First-principles data

crystal & case & method & remark & result \\
\hline
amorphous In-Ga-Zn oxide (In:Ga:Zn = 2:3:1) & Ga atom (with a share of the trapped electrons; neighbours O at 1.88, 1.89, 1.96 and 2.02 Å; nearest metal In at 2.63 Å; 1.99 Å from the defect) at an O vacancy (charge 0; the missing O was bonded to 1 In and 2 Ga; nearest metals In at 1.4 Å, Ga at 2.0 Å, Ga at 2.5 Å, Zn at 3.5 Å and Ga at 3.5 Å) & DFT (r2SCAN) & not checked against measurements; a learned potential made the glass; with the core hole its sign may differ & ΔE_B(Ga 1s, initial state) with respect to the pristine-film Ga average -0.10 eV; Ga 1s binding energy shift in the initial-state approximation, relative to the same atom without the defect 0.37 eV \\
amorphous InGaZnO4 (cooled at 3 K/ps) & metal with a share of the trapped electrons at an O vacancy holding one H (charge -1; with two electrons trapped on metals) & HSE06 ΔSCF on r²SCAN geometries & not checked against measurements; a learned potential made the glass; without the cell's charged background, about 0.2 eV higher per unit of positive charge; most sites may ionize in a larger cell; some sites include a lasting rearrangement of the glass; most sites are probably less stable than at charge +1 & Ga 2p XPS binding-energy shift from the element's average in the defect-free film (mean over 14 Ga-occupied sites) -0.64 eV; ΔE_B(Ga 2p) relative to the Ga average in the defect-free film (minimum of 14 Ga sites) -1.01 eV; Ga 2p chemical shift with respect to the average Ga 2p binding energy in the defect-free film, highest of 14 sites where that atom is gallium -0.34 eV \\
bare W(110) & reaction HfCp(NMe2)3 → Hf(C5H5)(NMe2)2* + NMe2* (HfCp(NMe2)3 = (cyclopentadienyl)tris(dimethylamido)hafnium) at a full inhibitor layer of methanethiol (bound by MeSH → CH3S* + ½ H2; 8.1 per nm²), less one molecule per cell,, 1.48 nm² cell, gas at 10 Pa & transition-state theory on optB88-vdW//r²SCAN+rVV10 & not checked against measurements; from a constrained structure, not a true saddle; the reference layer relaxed to a lower form; with estimated vibrations & log10(k/s⁻¹) from the adsorbed state at 250 °C -39.3 \\
Si32C16O48H32 model of organosilicate glass (SiCOH) in which one bridge in four is CH2 & reaction Si-O + H2 → Si-H + H-O of one molecule with one Si-O bond, scission of a representative 1.62 Å bond, with 3 O and 1 C around the attacked silicon and 2 Si subtending 138° at the leaving oxygen & r²SCAN on r²SCAN+rVV10 geometries & not checked against measurements; the glass is a bond-switching model & E(pre-reaction complex) − E(empty glass) − E(free molecule) 0.07 eV \\